Calculated properties

Formula & Space group & System & Functional & Result & lab value \\
\hline
ordered Hf$_{0.5}$Ti$_{0.5}$Ge(010) surface & Amm2, orthorhombic & slab thickness = 7.5 Å & PBEsol & density of states within about 0.2 eV of the Fermi level 0.720 states/eV per atom & - \\
O$_2$Ti(001) surface & Pnma, orthorhombic & slab thickness = 18.1 Å & r2SCAN & electron affinity 3.82 eV & O2Ti (rutile, P42/mnm): electron affinity = 4 eV (single crystal, derived from Au barrier height, assuming effective mass 9 m0, Au Schottky barrier) \\